Calculated properties

compound, symmetry, system, method, remark, specific surface energy [J m-2]
tetragonal Li2KSbSe4 (100), #121, 3.5 Å film, DFT (PBEsol), -, 0.3
tetragonal AgTiZr (001), #129, 9.3 Å film, r2SCAN meta-GGA, -, 1.4
cubic AgIrZrSc (110), #216, 9.3 Å film, SG4, doubtful: it includes the strain energy of another functional's geometry, 1.5
tetragonal Al4Fe5Si (110), #123, 6.0 Å film, r2SCAN meta-GGA, -, 1.9
tetragonal Zr2HfCN2 (001), #139, 13.8 Å film, HSE06 hybrid DFT, doubtful: it includes the strain energy of another functional's geometry, 1.3
hexagonal RhSrAs (11-20), #194, 6.2 Å film, PET-OMat-S (machine-learned potential), -, 0.9
tetragonal Ir4BaSi4 (001), #87, 8.2 Å film, HSE06 hybrid DFT, doubtful: it includes the strain energy of another functional's geometry, 1.7
orthorhombic RuLiO3 (001), #62, 10.0 Å film, r2SCAN+D3(BJ)-ATM, -, 1.2
monoclinic Ca2RhGeSn (010), #12, 4.4 Å film, HSE06 hybrid DFT, doubtful: it includes the strain energy of another functional's geometry, 1.0
TiNb2Mo3, P4/mmm, "(101) surface, 12.0 Å film", PET-MAD-S 1.6 (machine-learned potential), -, 2.8
tetragonal CoFe7 (100), #139, 9.9 Å film, MS0, doubtful: it includes the strain energy of another functional's geometry, 2.5
triclinic AuAsTe (010), #2, 10.7 Å film, MS-PBEl, doubtful: it includes the strain energy of another functional's geometry, 0.0
orthorhombic Sn4Al (001), #68, 6.6 Å film, DFT-LDA, doubtful: it includes the strain energy of another functional's geometry, 0.6
double perovskite WNiCa2O6 (010), -, 8.3 Å film, r2SCAN+rVV10, -, 1.7
orthorhombic GaTi2 (001), #63, 11.3 Å film, r2SCAN+SOC, doubtful: it includes the strain energy of another functional's geometry, 2.0
hexagonal PbPdLa (10-10), #189, 6.7 Å film, vdW-DF3-opt2, doubtful: it includes the strain energy of another functional's geometry, 1.2
Ti2NbSb, P4/mmm, "(110) surface, 4.9 Å film", r2SCAN+SOC, -, 1.4
monoclinic ZnHgCdSe3 (010), #8, 4.2 Å film, optB86b-vdW, doubtful: it includes the strain energy of another functional's geometry, 0.3
monoclinic Nb2Ta2Ti (100), #12, 13.4 Å film, r2SCAN+SOC, -, 2.9
TaRuSi, Pnma, "(010) surface, 5.8 Å film", HSE06 hybrid DFT, doubtful: it includes the strain energy of another functional's geometry, 3.2
SrAuAg, Pnma, "(110) surface, 4.0 Å film", optB88-vdW, doubtful: it includes the strain energy of another functional's geometry, 1.0
tetragonal In2ZnLaMg (100), #119, 6.7 Å film, PET-OMat-S (machine-learned potential), -, 0.8
Ga4AlN2P3, R3m, "(11-20) surface, 7.2 Å film", r2SCAN meta-GGA, -, 0.6
orthorhombic titanium monosilicide (TiSi), #65, "(100) facet, 5.4 Å film", rVV10, -, 1.7